[r²SCAN+rVV10] ZrCl4 adsorbed on hydroxylated MgO(111), with 13.1 bridging OH per nm², coverage 1.09 per nm², intact: surface deformation energy = 1.55 eV, E_def(adsorbate) = 3.24 eV, interaction term of the adsorption energy, with adsorbate and surface in their deformed geometries = -7.42 eV, nonlocal correlation contribution to the adsorption energy (dispersion) = -0.55 eV, ΔZPVE upon adsorption = 0.03 eV, harmonic wavenumber of the highest-frequency adsorbate mode = 316 cm^-1
[r2SCAN meta-GGA] SiO₂ [#92], α-cristobalite structure, tension along [001] under uniaxial stress (remark: past the first instability in r2SCAN): volume change at 5% tensile strain = 6.7 %, volume change at 7.5% tensile strain = 10.2 %, volume change at 10% tensile strain = 14.1 %, volume change at 12.5% tensile strain = 18.0 %, volume change at 15% tensile strain = 20.4 %, volume change at 15.6% tensile strain = 20.5 %
[r2SCAN meta-GGA] an extra Au atom in amorphous Ta39Al14N47, relaxed from the largest voids, mean over sites (remark: not checked against measurements; a learned potential made the glass): incorporation energy with respect to bulk Au = 1.95 eV
[optB88-vdW//rev-vdW-DF2] surface reaction CH₂CH₂CO(ads) + O(ads) → CHCH₂CO(ads) + OH(ads) on Ir(100) (remark: the same calculation in rev-vdW-DF2 missed its lab check): activation energy Ea (reference: reactants adsorbed separately) = 1.12 eV
[r²SCAN+rVV10] chlorinated α-Al2O3(0001), with 5.1 terminal Cl and 5.1 bridging OH per nm², etch step *AlCl + HCl(g) → *AlCl-Cl + H (on 1 O) (HCl splitting its H-Cl bond), 1.37 nm² cell: ΔE_ZPE, adsorbed reactant to TS = -0.05 eV, ZPE(TS) − ZPE(separated reactants) = 0.00 eV, zero-point energy term in the adsorption energy of the pre-reaction complex = 0.05 eV, zero-point term in the energy of reaction, referenced to the separated reactants = 0.14 eV
[RPBE + harmonic transition-state theory on rescaled r²SCAN geometries and vibrations] TaC (tantalum carbide) [#225], diffusion of interstitial He (remark: not checked against measurements; the barrier differs much at the rougher settings that chose the path; most of the impurity would be trapped at vacancies, so a measured diffusivity would be lower): log10 of the diffusion coefficient in m²/s at 100 °C = -14.9, log10 of the diffusion coefficient in m²/s at 400 °C = -11.0, log10 of the diffusion coefficient in m²/s at 800 °C = -9.1, activation energy for diffusion from the Arrhenius slope at 400 °C = 0.65 eV, log₁₀[D₀/(m² s⁻¹)] at 400 °C = -6.1
[r²SCAN+rVV10] bulk solid PdCl₂ [Pnnm], etch reaction PdCl2(s) + CH3OH(g) → PdCl(OCH3)(g) + HCl(g): energy of the overall reaction per atom removed = 3.45 eV
[r²SCAN+rVV10] GaF₃(01-12) at its fivefold site, ligand transfer F* + SOCl2 → Cl* + SOFCl, which hands Cl to a top Ga atom (originally bonded to 5 F), periodic surface cell, 2.01 nm² in area (remark: the ligand ends on another atom): zero-point energy correction to the reaction energy, from separated reactants to separated products = 0.01 eV
[r2SCAN meta-GGA] amorphous In-Ga-Zn-O (In:Ga:Zn = 2:1:3), Zn atom (bonded to 5 O; 3.72 Å from the defect) at interstitial H (charge -1; as H on metal; nearest metals Zn at 1.9 Å, In at 1.9 Å, Zn at 2.1 Å, Zn at 2.2 Å and In at 3.4 Å) (remark: not checked against measurements; a learned potential made the glass; usually not the lowest form at this charge; includes a lasting rearrangement of the glass; without the cell's charged background, about 0.2 eV higher per unit of positive charge; with the core hole its sign may differ): Zn 1s binding energy shift in the initial-state approximation, relative to the Zn mean in the pristine film = -0.01 eV, Zn 1s binding energy shift in the initial-state approximation, relative to the same atom without the defect = 0.07 eV
[DFT (PBEsol)] hydroxylated m-HfO₂(-111) with 2.3 terminal and 2.3 bridging OH groups per nm², band of the O-H stretch of OH bonded to two Hf (2 modes per cell) at the reacting site before the step O-H* + RuCp2 → O-Ru(C5H5)* + CpH, computational cell 1.3 nm² in area (remark: not checked against measurements): IR band intensity per simulation cell (electric field along the surface normal) = 11 km/mol
[CCSD(T)//ωB97X-D3(BJ)] the gas-phase dissociative electron attachment e⁻ + B(OEt)3 → B(OEt)2 + OEt⁻ (remark: not checked against measurements): thermochemical threshold Eth(0 K) = 4.19 eV
[B3LYP-D4/C-PCM with no outer waters] [MoO(HPO₄)(H₂O)₄] dissolved in water, distorted octahedral, singlet, ligand bound by 1 phosphoryl O, protonated at phosphoryl O; ligand, in any protonation state: phosphate: highest normal-mode frequency (harmonic) = 3804 cm^-1
[r2SCAN meta-GGA] amorphous In-Ga-Zn-O (In:Ga:Zn = 1:3:6), Zn atom (bonded to 4 O; 3.14 Å from the defect) at interstitial H (charge -1; as a hydroxyl; nearest metals Zn at 2.4 Å, Ga at 2.4 Å, Ga at 2.6 Å, Ga at 2.8 Å and Zn at 3.1 Å) (remark: not checked against measurements; a learned potential made the glass; metals trap two of the electrons, and in HSE06 such forms are almost never as stable as charge +1; without the cell's charged background, about 0.2 eV higher per unit of positive charge; with the core hole its sign may differ): Zn 1s binding energy shift in the initial-state approximation, relative to the Zn mean in the pristine film = -0.10 eV, Zn 1s binding energy shift in the initial-state approximation, relative to the same atom without the defect = -0.06 eV
[r²SCAN on r²SCAN+rVV10 geometries] O-covered W(110) (0.50 ML, threefold sites, 2×1), Cl atom (in Cl3Hf; bonded to Hf, and to W of the surface) of the adsorbed product of the step HfCl4 → HfCl3* + Cl*, adsorbed at a surface density of 0.88 × 10¹⁴ per cm² (remark: the product may have lower forms): Q_Bader of Cl (ground state) = -0.62 e, final-state partial charge on Cl from Bader analysis, including the charge of the core hole = -0.03 e, increase in the adsorbate's Bader electron population with the core hole (an overestimate of the charge transfer) = 0.53
[r²SCAN+rVV10] a shorted capacitor of tetragonal (P4mm) PbTiO3 (001) between VN(001) electrodes, 16 cation planes thick, ending in TiO2 below and PbO above, rock-salt VN strained to fit the film, abrupt single-domain model, polarized toward the top interface (remark: not checked against measurements): mean out-of-plane polar shift between the cation and anion sublattices in the bulk = 0.41 angstrom
[r²SCAN+rVV10] wurtzite ZnO(10-10) hydroxylated to 3.0 terminal and 3.0 bridging OH plus 3.0 adsorbed H₂O per nm², C atom (in C2H6In; bonded to 3 H and In; one of 2 alike) of the adsorbed product of the step O-H* + InMe3 → O-InMe2* + CH4, adsorbed at a surface density of 0.75 × 10¹⁴ per cm² (remark: the product may have lower forms): length of the C–H bond = 1.09 angstrom, length of the C–In bond = 2.14 angstrom, vertical offset Δz from the highest non-H atom of the pre-adsorption surface = 2.1 angstrom
[LAK on r²SCAN geometries] amorphous indium-zinc oxide (1:5 In:Zn), Zn atom (bonded to 4 O; 3.77 Å from the defect) at interstitial H (charge -1; as H on metal; nearest metals Zn at 1.6 Å, Zn at 1.9 Å, Zn at 2.1 Å, Zn at 3.0 Å and Zn at 3.1 Å) (remark: such values missed their lab check; a learned potential made the glass; usually not the lowest form at this charge): ⁶⁷Zn quadrupole coupling constant (C_Q) = 24.2 MHz
[optB88-vdW on rev-vdW-DF2 geometries] bare tetragonal SrTiO3(001), TiO2-ended, ordered monolayer of the amine C6H7N (R-NH2 → RNH2*, R = phenyl), 4.95 molecules per square nanometre, with 3 in the computational cell (remark: not checked against measurements; not every molecule is bonded to the surface): monolayer formation energy per molecule from the uncoated substrate and the vapor (negative values favorable) = -1.35 eV
[PBE0-D3(BJ)/SMD//B3LYP-D4] Si–O bond cleavage in Si(OSiH₃)F₂-OSiH₃ (a cluster model of SiO₂) by F⁻ in aqueous solution, associative pathway, 6 additional explicit waters, etchant concentration 1 mol/L (remark: this method missed its lab check; the change with temperature is unreliable): decadic logarithm of the Eyring–Polanyi rate per bond in s⁻¹ at 80 °C with etchant at 1 mol dm⁻³ = 5.9
[r²SCAN+rVV10] Ga-doped antipolar orthorhombic Pbca Hf₀.₇₅Zr₀.₂₅O₂ with 12.5% Ga on the cation sites and 3.12% charge-compensating O vacancies on the O sites, stress-free, Hf₂₁Zr₇Ga₄O₆₂ SQS supercell, one configuration (remark: not checked against measurements): total energy relative to the ferroelectric orthorhombic phase (Pca21) = 13.7 meV per formula unit
[HSE06 hybrid DFT] N_O near the a-Al₂O₃/a-InGaZnO₄ interface, mixed Al/In coordination (2 Al, 2 In), 0.4 Å inside a-Al₂O₃ from interface 2 (remark: one site in one model; a metastable level; includes a wider rearrangement of the stack; this method missed its lab check): Fermi level above the amorphous Al₂O₃ VBM at which charge states +1 and 0 have equal formation energy = 1.95 eV, E_CBM(a-Al₂O₃) − ε(+1/0) = 3.49 eV
[rev-vdW-DF2] Ru substituting for Al at the coincidence interface of Al-terminated θ-CuAl2(001) with two sheets of graphene, one solute atom per 1.08 nm², matched at 3:20 surface cells, rotated by 15°, graphene strained by 3.5% and -0.4% (remark: the same calculation in r2SCAN missed its lab check; an idealized interface, with no sites tried inside the graphene): solute-induced change in the work of separation per solute atom in the Rice-Wang model, solute on the CuAl₂ side after fracture (negative = embrittling) = -0.08 eV
[HSE06 hybrid DFT] GaAs (gallium arsenide), Mg substituting for Ga complexed with an interstitial H atom, energetically preferred configuration in each charge state: relaxation volume in charge state 0 = 16.5 Å^3, lower bound over defect orientations of the formation energy change per unit tensile biaxial strain in the (001) plane, defect charge 0 = -91 meV/%, maximum dE_f/dε over defect orientations for biaxial tensile strain in the (001) plane, charge state 0 = -75 meV/%, dE_f/dε for uniaxial stress ∥ [110] (ε > 0 in tension, q = 0, min. over orientations) = -45 meV/%, highest slope of formation energy vs. tensile strain among defect orientations, uniaxial stress along [110], charge 0 = -28 meV/%
[transition-state theory with Eckart tunneling on PBE0-D3(BJ)//ωB97X-D3(BJ)] the gas-phase insertion SiHCl3 + SiHCl → SiH2ClSiCl3 (remark: the same calculation in ωB97M-V missed its lab check on rates; may be far slower at low pressure): log10 k at 100 °C (high-pressure limit, k in cm³ molecule⁻¹ s⁻¹) = -12.7, log10 k at 200 °C (high-pressure limit, k in cm³ molecule⁻¹ s⁻¹) = -13.1, log10 k at 300 °C (high-pressure limit, k in cm³ molecule⁻¹ s⁻¹) = -13.3, log10 k at 400 °C (high-pressure limit, k in cm³ molecule⁻¹ s⁻¹) = -13.4
[RPBE on rescaled r²SCAN geometries] PtAl [P213], free-standing 0.73 nm thick (100) film, 6 atomic layers, both faces Al/Pt-terminated and cut 0.92 Å above the next Al/Pt layer, with 4.2 Cl atoms/nm² adsorbed in an ordered layer on the top face: DOS at EF per conductor atom = 0.277 states/(eV atom)
[r2SCAN meta-GGA] amorphous In-Ga-Zn-O (In:Ga:Zn = 1:1:2), Ga atom (bonded to 4 O; 3.97 Å from the defect) at an O vacancy (charge 0; the missing O was bonded to 1 Ga and 3 Zn; nearest metals Ga at 1.4 Å, Zn at 1.7 Å, Zn at 1.7 Å, Zn at 2.3 Å and Zn at 3.3 Å) (remark: not checked against measurements; a learned potential made the glass; with the core hole its sign may differ): Ga 1s binding energy shift in the initial-state approximation, relative to the Ga mean in the pristine film = -0.05 eV, Ga 1s binding energy shift in the initial-state approximation, relative to the same atom without the defect = 0.13 eV
[ωB97M-V//r²SCAN+rVV10] C2H4 adsorbed on bare GaN(10-10), coverage 1.01 per nm², intact (remark: not checked against measurements): adsorption energy E_ads (negative = exothermic) = -1.78 eV
[r²SCAN+rVV10] surface formed by adsorbing HCl on bare InP(110) at an areal density of 8.2 nm⁻², periodic surface cell, 1.47 nm² in area (remark: a rebuilt layer, which a real surface needn't reach; from a provisional projection): initial mean ICOHP of the In–P back bonds that survive modification, for surface In that ends up lifted and bonded to 3 added Cl = -5.06 eV, mean post-modification ICOHP of the unbroken back bonds to phosphorus for a lifted surface indium atom bonded to 3 of the added chlorine atoms = -5.18 eV
[PBEsol on HSE06 geometries] α-quartz GeO₂ [#152], Hf substituting for Ge complexed with Hf substituting for Ge, charge +1, spin 1/2, about C1 symmetry, nucleus: Hf with 5 O at 1.92 to 2.28 Å, part of the defect, 2.13 Å from the atom with the most spin (remark: a lower, rearranged state exists): spin-up minus spin-down electron count in the atom's Voronoi cell = -0.018 electrons
[r²SCAN+rVV10] otherwise H-terminated 4H-SiC(0001), reaction F* + H* → HF(g) (recombinative desorption) at two neighbouring top atoms (Si-F and Si-H), simulation box cross-sectional area: 0.98 nm2: zero-point vibrational energy correction to the reaction energy with the products separated = -0.08 eV
[HISS] anatase (TiO₂), Bi substituting for Ti, total magnetic moment 0 μB for q = +1 and 1 μB for q = 0 (remark: one charge is never the lowest (negative U)): mass-weighted displacement ΔQ between charge states +1 and 0 = 1.48 amu^½ Å, largest atomic displacement between the +1 and 0 charge states = 0.13 angstrom
[DD-PBE0] oxygen vacancy (V_O) in amorphous indium germanium oxide with In:Ge = 5:1, mean over sites, EF = E_CBM, vs. ½O₂ (remark: a learned potential made the glass; not checked against measurements): defect formation energy, q = +2 = 2.98 eV